[r²SCAN] Nb2N (diniobium nitride) (space group Pnnm, No. 58): electrons per atom (filled shells, Nb 4d) = 3.9, band centre from the Fermi level (filled shells, Nb 4d) = -2.90 eV, electrons per atom (filled shells, N 2p) = 4.0, band centre from the Fermi level (filled shells, N 2p) = -6.15 eV
[r²SCAN] ThCrB4 (thorium chromium boride) (space group Pbam, No. 55): electrons per atom (filled shells, B 2p) = 2.4, band centre from the Fermi level (filled shells, B 2p) = -4.31 eV
[r²SCAN+rVV10] La4P2TeSe (space group P2/m): electrons per atom (filled shells, La 5d) = 2.0, electrons per atom (filled shells, La 4f) = 0.2, band centre from the Fermi level (filled shells, La 4f) = -2.33 eV, electrons per atom (filled shells, P 3p) = 3.8, band centre from the Fermi level (filled shells, P 3p) = -2.59 eV, electrons per atom (filled shells, Te 5s) = 1.6
[r²SCAN] Na2LiScF6 (sodium lithium scandium fluoride) (space group P21/c, No. 14): electrons per atom (filled shells, Sc 3d) = 1.1, band centre from the valence band top (filled shells, Sc 3d) = -1.69 eV, electrons per atom (filled shells, F 2p) = 5.7, band centre from the valence band top (filled shells, F 2p) = -0.94 eV
[r²SCAN+rVV10] α-potassium ditelluride: electrons per atom (filled shells, K 3p) = 6.0, band centre from the valence band top (filled shells, K 3p) = -13.96 eV, electrons per atom (filled shells, Te 5s) = 1.8, band centre from the valence band top (filled shells, Te 5s) = -10.28 eV, electrons per atom (filled shells, Te 5p) = 4.8, band centre from the valence band top (filled shells, Te 5p) = -1.65 eV
[r²SCAN] LiEu3O4 (lithium europium oxide) (space group Pnma, No. 62): electrons per atom (filled shells, Eu 5d) = 1.0, band centre from the Fermi level (filled shells, Eu 5d) = -4.49 eV, electrons per atom (filled shells, Eu 4f) = 6.7, band centre from the Fermi level (filled shells, Eu 4f) = -0.51 eV, electrons per atom (filled shells, O 2p) = 4.9, band centre from the Fermi level (filled shells, O 2p) = -4.22 eV
[r²SCAN] Nb-Fe-Ir compound NbFe4Ir (space group F-43m, No. 216): electrons per atom (filled shells, Nb 4d) = 4.3, band centre from the Fermi level (filled shells, Nb 4d) = -2.82 eV, electrons per atom (filled shells, Fe 3d) = 6.7, band centre from the Fermi level (filled shells, Fe 3d) = -2.70 eV, electrons per atom (filled shells, Ir 5d) = 8.0, band centre from the Fermi level (filled shells, Ir 5d) = -3.12 eV
[r²SCAN+rVV10] RaSrMgSb2 (space group Cmc21): electrons per atom (filled shells, Sb 5s) = 1.8, band centre from the valence band top (filled shells, Sb 5s) = -8.40 eV, electrons per atom (filled shells, Sb 5p) = 4.9, band centre from the valence band top (filled shells, Sb 5p) = -1.50 eV